Calculated properties

Crystal & Space group & System & Functional & Remark & Result \\
\hline
Mg2TeSe & #122 & vacant Te site, in the growth that favours it most & r2SCAN+rVV10 with HSE06 band edges & further charges may be stable & defect formation energy E^f for a mid-gap Fermi level 1.77 eV \\
Al2Si2O7 & #15 & H at an interstitial site & HSE06 & - & transition level ε(+/−) measured from the VBM 5.03 eV; transition level ε(+/−) measured down from the CBM 2.16 eV \\
CdAl4As4Se & R3m & (01-120) surface, ending in CdAl4As4 over Se, from the bulk band edges & HSE06 & - & valence band maximum below the vacuum level 5.64 eV \\
Cu2ZnSiTe2S2 & C2 & Mg on Cu's site & HSE06 & - & transition level ε(+/0) measured from the VBM 1.76 eV; transition level ε(+/0) measured down from the CBM 0.02 eV \\